Relaxed structures from a DFT study of the reaction N-H* + [Cu(iPr-amd)]2 → N-Cu2(iPr-amd)* + HiPr-amd (first ligand exchange; iPr-amd = N,N'-diisopropylacetamidinato) on β-Si3N4(0001) with 6.0 NH2 and 6.0 NH per nm²

They can include metastable forms, forms that only their symmetry keeps from distorting, and reference structures, such as a clean host or a free molecule. Many lattices were held, and may come from another functional. Learned potentials proposed many of the starting structures, and made any amorphous part.

A slab (8 C, 2 Cu, 61 H, 71 N and 45 Si atoms), relaxed in r2SCAN+rVV10 with the first 60 atoms held:
187
Lattice="13.1581 0 0 -6.5791 11.3953 0 0 0 27.5" pbc="T T F"
H 10.907 0.976 6
H 6.859 1.361 6
H 1.971 1.461 6
H 4.328 4.775 6
H 0.28 5.159 6
H 8.55 5.26 6
H -2.251 8.573 6
H 6.859 8.958 6
H 1.971 9.058 6
H 4.546 1.866 6.36
H -0.657 2.727 6.36
H 9.269 3.005 6.359
H -2.033 5.664 6.36
H 5.922 6.525 6.36
H 2.689 6.803 6.359
H 4.546 9.463 6.36
H -0.657 10.323 6.36
H -3.89 10.602 6.359
N 8.772 0 7.197
Si 10.487 0.212 7.197
Si 7.731 1.379 7.197
Si 1.52 2.207 7.197
N -0.203 2.392 7.197
N 4.609 2.426 7.197
N 8.752 2.779 7.197
N 2.193 3.798 7.197
Si 3.908 4.011 7.197
Si 1.152 5.177 7.197
Si 8.099 6.006 7.197
N -1.97 6.225 7.197
N 6.376 6.191 7.197
N 2.173 6.577 7.197
N -4.386 7.597 7.197
Si -2.672 7.809 7.197
Si 7.731 8.975 7.197
Si 1.52 9.804 7.197
N -0.203 9.989 7.197
N 4.609 10.023 7.197
N -4.406 10.375 7.197
N 4.386 0 8.649
N 10.985 1.02 8.649
N 1.97 1.372 8.649
N 6.783 1.406 8.649
Si 5.059 1.591 8.649
Si -1.152 2.42 8.649
Si 9.251 3.586 8.649
N -2.193 3.799 8.649
N 4.406 4.818 8.649
N 0.203 5.205 8.649
N 8.549 5.171 8.649
Si -1.52 5.389 8.649
Si 5.427 6.218 8.649
Si 2.672 7.384 8.649
N 4.386 7.597 8.649
N -2.173 8.617 8.649
N 1.97 8.969 8.649
N 6.782 9.003 8.649
Si 5.059 9.188 8.649
Si -1.152 10.017 8.649
Si -3.908 11.183 8.649
N 8.773 0.001 10.125
Si 10.495 0.198 10.101
Si 7.74 1.389 10.094
Si 1.506 2.21 10.098
N -0.218 2.396 10.093
N 4.613 2.411 10.094
N 8.76 2.793 10.095
N 2.196 3.8 10.133
Si 3.916 4 10.102
Si 1.162 5.191 10.1
Si 8.085 6.006 10.101
N -1.959 6.213 10.095
N 6.361 6.186 10.096
N 2.185 6.589 10.093
N 8.771 7.596 10.132
Si -2.666 7.798 10.101
Si 7.735 8.985 10.102
Si 1.51 9.801 10.11
N -0.216 9.994 10.092
N 4.618 10.007 10.098
N -4.404 10.387 10.091
Si 5.065 1.578 11.547
Si -1.165 10.01 11.546
Si -3.921 11.196 11.549
N 11 0.999 11.554
N 1.946 1.375 11.553
N 6.787 1.431 11.551
Si -1.164 2.409 11.553
Si 9.252 3.606 11.553
N -2.19 3.802 11.647
N 4.432 4.78 11.565
N 0.222 5.216 11.555
N 8.534 5.175 11.556
Si -1.497 5.39 11.556
Si 5.422 6.201 11.561
Si 2.668 7.404 11.555
N 4.39 7.588 11.647
N -2.171 8.605 11.552
N 1.953 8.973 11.561
N 6.795 9.018 11.559
Si 5.072 9.178 11.563
N -2.204 11.394 11.633
N -0.169 2.424 12.941
N 8.772 2.72 12.939
N 6.431 6.221 12.942
N -2.004 6.259 12.937
N 2.209 6.493 12.927
N -0.15 10.053 12.904
N -4.404 10.326 12.938
Si 10.486 0.212 13.014
Si 7.768 1.336 12.967
Si 1.52 2.203 13.012
N 4.552 2.412 12.961
Si 3.902 4.009 13.024
Si 1.157 5.152 13.014
Si 8.128 6.018 13.017
Si -2.67 7.83 13.02
Si 7.725 8.963 13.021
N 4.565 10.033 12.951
Si 1.541 9.784 13.067
N 2.206 11.388 13.127
N 2.199 3.781 13.181
N -4.377 7.607 13.181
H 4.013 1.787 13.569
H 9.563 2.619 13.582
H -0.498 3.116 13.616
H -2.427 5.629 13.622
H 2.979 6.427 13.594
H 6.099 6.916 13.614
H 4.096 9.422 13.63
H -3.64 10.286 13.614
H -0.618 10.421 13.727
H 5.924 1.969 14.19
N 10.892 1.123 14.427
N 2.078 1.362 14.417
N 4.357 4.904 14.425
N 0.148 5.08 14.414
N 8.713 5.186 14.411
H 1.983 7.993 14.352
N -2.227 8.725 14.433
N 6.732 8.883 14.429
H 1.754 0.41 14.534
N 6.803 1.494 14.471
H 8.484 4.208 14.51
H 5.332 5.15 14.534
H -0.514 5.838 14.524
N 2.04 9.004 14.479
H 11.87 1.339 14.567
H 6.022 9.591 14.554
H -1.248 8.786 14.698
H 7.31 2.204 15.004
H 10.479 0.73 15.266
H 1.964 1.896 15.27
H 3.945 4.587 15.293
H 0.649 4.91 15.276
H 8.648 5.69 15.285
H -2.777 8.491 15.251
H 7.219 8.676 15.291
Cu 6.41 0.238 15.862
Cu 0.984 9.272 15.957
H 3.778 1.292 16.406
H -1.18 6.805 16.418
H 1.384 6.875 16.505
H 5.149 2.368 16.701
C 4.35 1.797 17.188
C -1.179 6.816 17.512
N -0.026 9.006 17.507
N -0.951 11.112 17.472
C 1.321 6.96 17.596
H 3.699 2.51 17.706
H -2.126 7.253 17.842
H -1.135 5.782 17.868
H 2.185 7.537 17.936
H 1.382 5.954 18.024
C 0.015 7.627 18.015
C -0.84 9.908 18.04
C 4.924 0.792 18.181
H 6.7 1.935 18.604
H 4.074 0.381 18.741
H -2.735 9.659 19.018
H 0.007 7.631 19.113
C 5.863 1.498 19.159
C -1.67 9.599 19.264
H 5.348 2.3 19.697
H -1.478 8.609 19.665
H 6.281 0.803 19.891
H -1.485 10.325 20.059

A free molecule (8 C, 18 H and 2 N atoms), relaxed in r2SCAN+rVV10:
28
pbc="F F F"
H 0.082 -1.454 -1.142
C -0.221 -2.41 1.55
C 0.954 -2.174 0.603
C 1.327 -3.445 -0.144
N 0.677 -1.132 -0.385
C 0.319 0.164 -0.044
C 1.07 0.787 1.106
N -0.559 0.742 -0.773
C -0.862 2.149 -0.586
C -2.368 2.34 -0.719
C -0.114 2.966 -1.638
H 0.015 -3.187 2.283
H -0.48 -1.498 2.094
H -1.104 -2.726 0.987
H 1.824 -1.86 1.191
H 2.175 -3.272 -0.81
H 0.482 -3.793 -0.748
H 1.586 -4.242 0.555
H 1.526 1.727 0.789
H 1.861 0.14 1.479
H 0.395 1.019 1.934
H -0.562 2.512 0.41
H -2.901 1.763 0.041
H -2.639 3.394 -0.61
H -2.701 1.992 -1.701
H -0.394 2.623 -2.638
H -0.354 4.03 -1.552
H 0.967 2.845 -1.533

A free molecule (8 C, 18 H and 2 N atoms), relaxed in r2SCAN+rVV10:
28
pbc="F F F"
H -1.507 -1.62 -1.133
C -2.908 -1.753 1.03
C -1.896 -0.666 0.706
C -2.574 0.661 0.379
N -1.047 -1.126 -0.385
C 0.148 -0.52 -0.689
C 0.778 -1.012 -1.972
N 0.631 0.358 0.107
C 1.94 0.928 -0.156
C 2.995 0.184 0.661
C 1.909 2.405 0.219
H -3.556 -1.948 0.168
H -2.411 -2.686 1.305
H -3.55 -1.442 1.857
H -1.228 -0.513 1.559
H -3.149 1.022 1.235
H -1.825 1.413 0.127
H -3.259 0.544 -0.467
H 0.831 -0.206 -2.708
H 1.798 -1.358 -1.794
H 0.213 -1.837 -2.407
H 2.218 0.858 -1.221
H 3.036 -0.872 0.381
H 3.988 0.621 0.515
H 2.743 0.239 1.724
H 2.881 2.876 0.048
H 1.155 2.937 -0.367
H 1.649 2.512 1.277
